Crystal  Space group  System  Theory  Remark  Result
Na2P2S6  P2_1/m, No. 11  -  the study of doping limits (r²SCAN, against HSE06's band edges)  -  n-type doping limit below the CBM 1.14 eV; p-type doping limit relative to the valence band maximum 0.60 eV; higher of the two doping limits, each measured into the gap from its band edge 1.14 eV
PdGa8Ge3Br32  C2/m  -  HSE06+D3  the magnetic order is undecided  largest site-resolved magnetic moment 1.20 μ_B; μ0M 0.02 T
Ge4Ni4Sc3  Immm, No. 71  -  r2SCAN  -  magnetic moment 0.00 μB/atom
CoSiTm  P4/nmm, No. 129  -  r2SCAN  -  mean atomic volume 16.6 Å³ per atom
Ga2MgN4Si  I-42m, No. 121  -  HSE06  -  valence band complexity factor Nv*K* from HSE06 1.9; minimum effective mass of holes over all directions at the HSE06 level 0.78 m0; largest eigenvalue of the HSE06 hole effective mass tensor 1.54 m0; minimum vertical separation between the two highest valence bands near the VBM (HSE06) 0.06 eV; assured p-type complexity factor at the HSE06 level 1.8; assured m*_DOS,h (HSE06) 1.71 m0
Ga2O6Sr3  R-3, No. 148  -  HSE06  -  magnetic moment 0.00 μB/atom
Cu16Cd7BeSi8S32  Cm  (010) surface  r2SCAN  -  γ_surf 0.65 J/m2
NbTe2  P6_3/mmc, No. 194  -  r²SCAN+rVV10  the magnetic order is undecided  magnetic moment 0.30 μB/atom
Co3Ga16Y4 (110)  P4/mmm, No. 123  ISPIN = 1  r2SCAN  -  γ_surf 1.33 J/m2
Ba2IrO5  Pnma, No. 62  -  r2SCAN  -  particle elongation (Gibbs–Wulff construction) 1.639; equilibrium morphology flatness 1.25; dominant facet family's share of the equilibrium crystal shape (ECS) area 38 %; surface energy weighted by Wulff facet area fractions 0.65 J/m2; formation energy E_f of 5 nm NPs -1.983 eV atom⁻¹; equilibrium morphology sphericity 0.88
TlSe-type InSe2Tl  -  -  an optimally tuned hybrid (PBE-based)  -  tuned amount of Fock exchange in the short range 26.2 %; spatial spread of the Wannier orbital on which the hybrid functional is tuned 3.31 Å²
CaNi2Sn  P6_3/mmc, No. 194  -  r2SCAN  -  mean atomic volume 19.7 Å³ per atom
Ba2O3Pd  Immm, No. 71  -  r²SCAN+rVV10  -  density ρ 6.87 g/cm3; energy above the lowest-energy combination of other phases -67 meV per atom; cohesive energy Ec 5.15 eV atom⁻¹
half-Heusler HfNiSn (210)  -  ISPIN = 1  r2SCAN  may be polar  γ_surf 2.21 J/m2
Al3Hf2Pd  P6_3/mmc, No. 194  -  r2SCAN  -  bulk modulus K 140 GPa
AgCuTi4  P4/mmm, No. 123  neutral Cu vacancy, Cu-rich growth conditions  r2SCAN  -  energy of formation 1.27 eV
V6Fe7  R-3m  -  r2SCAN  -  density ρ 7.22 g/cm3; energy above the lowest-energy combination of other phases 126 meV per atom; cohesive energy Ec 4.66 eV atom⁻¹; density of states at the Fermi energy 0.86 per eV per atom
B2RuSc (201)  Pnma, No. 62  -  r2SCAN  -  work function φ 3.92 eV
AgPd5Te  P4/mmm, No. 123  -  r2SCAN  -  formation energy per atom -0.19 eV atom⁻¹
Ba8Mn8O23  Amm2, No. 38  -  r²SCAN+U  -  modulus of rigidity 46 GPa; Young's modulus (Y) 119 GPa
β1-Cu3Al  Fm-3m  (110) surface  RPBE  -  RPBE ΔE_ads(*H) -0.10 eV; OH adsorption energy (RPBE) -0.31 eV; RPBE-calculated ΔE_ads(H) − ΔE_ads(OH) 0.21 eV
LaSbZr  P4/nmm, No. 129  -  r2SCAN  the magnetic order is undecided  largest site-resolved magnetic moment 0.22 μ_B; μ0M 0.09 T; unsigned degree of spin polarisation at EF 2 %; FM stabilisation energy against the most favourable competing order 2 meV per magnetic atom
Al6Fe  Cmcm, No. 63  -  r2SCAN  -  transport spin polarization (negative if minority spins dominate) 0.00 %; lowest intraband plasma frequency over all polarization directions 1.81 eV; largest principal value of the plasma frequency tensor 4.02 eV; ρλ product 22.8 10⁻¹⁶ Ω m²; resistivity times electron mean free path along the axis where the product is smallest 16.4 10⁻¹⁶ Ω m²; highest ρλ among the transport axes 59.1 10⁻¹⁶ Ω m²
HoNi5Ga7  Imm2  -  r2SCAN  -  bulk modulus K 139 GPa